Calculated properties

| Crystal | Symmetry | System | Method | Remark | log₁₀ solubility of He (He/host atomic ratio) at 100 °C | log₁₀ solubility of He (He/host atomic ratio) at 400 °C | log₁₀ solubility of He (He/host atomic ratio) at 800 °C |
|---|---|---|---|---|---|---|---|
| tetragonal Al3 Nb1 | I4/mmm | interstitial helium, under 1 bar of He, if no compound forms | DFT (r2SCAN) | not checked against measurements | -60.0 | -36.3 | -25.2 |
| hexagonal Ti | P6_3/mmc | bound vacancy–helium pair, vacancies in equilibrium, under 1 bar of He, if no compound forms | RPBE on rescaled r2SCAN geometries | not checked against measurements | -55.4 | -32.9 | -22.4 |